DFT-r2SCAN predicts that Pt10Mn2AsP in I4/mmm, no. 139 (NM calculation) has a density of states within about 0.4 eV of the Fermi level of 1.216 states/eV per atom and an energy relative to the ferromagnetic start of 3211 meV per Mn atom.

DFT-r2SCAN gives CoAg6Al in P4/mmm (+2.25% biaxial strain in the (001) plane, other dimensions held) a density of states within about 0.4 eV of the Fermi level of 0.332 states/eV per atom and a largest spin moment on one atom of 2.008 μB.

WC gives CuAgPdS4 in Imma, no. 74 (at 3 gigapascals) (remark: doubtful: the average over energy may be far from the value at the Fermi level itself, and can even change the other way) a density of states within about 0.4 eV of the Fermi level of 0.482 states/eV per atom.

r²SCAN+SOC predicts that Magnéli phase V9O17 ((001) in-plane biaxial strain of +1.5%) (remark: doubtful: the cells may differ in a second way, such as a distortion that only some of them made, so their differences needn't come from the stated change) has a density of states within about 0.4 eV of the Fermi level of 0.405 states/eV per atom and a largest spin moment on one atom of 1.462 μB.

SCAN+rVV10 gives Ni5FeCr6 in Immm, no. 71 a density of states within about 0.4 eV of the Fermi level of 0.886 states/eV per atom, a spin polarisation near the Fermi level of 55.11 % and a largest spin moment on one atom of 2.827 μB.

DFT-PBEsol gives Pd2Cu13 in P-1 a density of states within about 0.4 eV of the Fermi level of 0.325 states/eV per atom.

DFT-r2SCAN gives Ti4HfN in C2/c, no. 15 ((010) in-plane biaxial strain of +1.2%) a density of states within about 0.4 eV of the Fermi level of 0.830 states/eV per atom, an energy relative to the unstrained cell of 2.915 meV/atom and a mean in-plane stress, positive in tension of 2.656 GPa.

DFT-r2SCAN gives MoSnS4 in I4_1md, no. 109 a density of states within about 0.4 eV of the Fermi level of 0.494 states/eV per atom.

DFT-HSE06 predicts that SnSc3O2 in P6_3/mmc, no. 194 (sheared by +2.25% between the [0001] and [1-100] axes) has a density of states within about 0.4 eV of the Fermi level of 0.362 states/eV per atom, an energy relative to the unstrained cell of 1.893 meV/atom and a shear stress of 1.889 GPa.

DFT-PBEsol gives Ni7FeB4 in Cmm2, no. 35 (sheared by +3% between the [001] and [010] axes) a density of states within about 0.4 eV of the Fermi level of 0.704 states/eV per atom, a spin polarisation near the Fermi level of -10.83 %, a largest spin moment on one atom of 1.624 μB, an energy relative to the unstrained cell of 2.571 meV/atom and a shear stress of 3.216 GPa.

DFT (LDA) predicts that In9Ir2Sr in P6/mmm, no. 191 ((11-20) in-plane biaxial strain of -1.2%) has a density of states within about 0.4 eV of the Fermi level of 0.324 states/eV per atom.

DFT-PBEsol gives In3Co2Ag4Au3 in P3m1, no. 156 a density of states within about 0.4 eV of the Fermi level of 0.607 states/eV per atom, a spin polarisation near the Fermi level of -49.01 % and a largest spin moment on one atom of 1.553 μB.

TM predicts that SnIn3Ag12 in Im-3m, no. 229 has a density of states within about 0.4 eV of the Fermi level of 0.321 states/eV per atom.

rVV10 gives C12H12Br2Cl2AuN2 in P-1, no. 2 (-1.2% strain applied along the [100] axis) a density of states within about 0.4 eV of the Fermi level of 0.091 states/eV per atom.

DFT-PBEsol gives Zr3In2S6 in C2/m a density of states within about 0.4 eV of the Fermi level of 0.353 states/eV per atom.

DFT (LDA) predicts that NbFeF6 in Fm-3m, no. 225 (NM calculation) has a density of states within about 0.4 eV of the Fermi level of 1.288 states/eV per atom and an energy relative to the ferromagnetic start of 1214 meV per Fe atom.

DFT-HSE06 gives Pb4Si7C in Pm, no. 6 a density of states within about 0.4 eV of the Fermi level of 0.162 states/eV per atom.

DFT (LDA) predicts that PdAg3Co12 in P-6m2, no. 187 (fixed Co12Cu3Pd cell) has a density of states within about 0.4 eV of the Fermi level of 1.105 states/eV per atom, a spin polarisation near the Fermi level of -21.47 % and a largest spin moment on one atom of 1.470 μB.

DFT-PBEsol predicts that Ti3Te4 in P6_3/m, no. 176 has a density of states within about 0.4 eV of the Fermi level of 0.663 states/eV per atom.

TASK predicts that LiRu2Mn in R-3m, no. 166 (at 12 gigapascals) has a density of states within about 0.4 eV of the Fermi level of 0.862 states/eV per atom and a largest spin moment on one atom of 2.809 μB.

DFT-HSE06 predicts that Ir3NiSi2 in Fmmm has a density of states within about 0.4 eV of the Fermi level of 0.377 states/eV per atom.

LAK gives TcPdO4 in P21/c (+3% biaxial strain in the (001) plane) a density of states within about 0.4 eV of the Fermi level of 0.514 states/eV per atom.

DFT-PBEsol gives AuFe in R-3m, no. 166 (NM calculation) a density of states within about 0.4 eV of the Fermi level of 2.076 states/eV per atom.

AM05 gives Al3IrTa2 in P6_3/mmc, no. 194 (at 16 gigapascals) a density of states within about 0.4 eV of the Fermi level of 0.490 states/eV per atom.

PBEsol+SOC predicts that Co4FeRe3 in I4/mmm, no. 139 (remark: doubtful) has a density of states within about 0.4 eV of the Fermi level of 1.031 states/eV per atom, a largest spin moment on one atom of 1.915 μB and a largest orbital moment on one atom, in size of 0.093 μB.

DFT-PBEsol predicts that WCrB8 in Pmn2_1, no. 31 (at 4 gigapascals) has a density of states within about 0.4 eV of the Fermi level of 0.115 states/eV per atom.

DFT-r2SCAN gives Co3Mn2Ge in P6_3/mmc, no. 194 a density of states within about 0.4 eV of the Fermi level of 0.717 states/eV per atom, a spin polarisation near the Fermi level of -51.72 % and a largest spin moment on one atom of 3.704 μB.

DFT-r2SCAN predicts that Zn2CuRu in Fm-3m, no. 225 has a density of states within about 0.4 eV of the Fermi level of 0.425 states/eV per atom.

WC gives PtSbS in P2_13, no. 198 a density of states within about 0.4 eV of the Fermi level of 0.425 states/eV per atom.

vdW-DF3-opt2 predicts that Ni4Sc8CdLi3 in I4/mmm, no. 139 has a density of states within about 0.4 eV of the Fermi level of 0.872 states/eV per atom.

DFT-r2SCAN gives SnCu2SiP4 in Fmm2, no. 42 a density of states within about 0.4 eV of the Fermi level of 0.379 states/eV per atom and an energy relative to the I-4 order of -8.732 meV/atom.

r²SCAN+rVV10 predicts that Ta2WNbTe8 in Pmm2, no. 25 has a density of states within about 0.4 eV of the Fermi level of 0.555 states/eV per atom.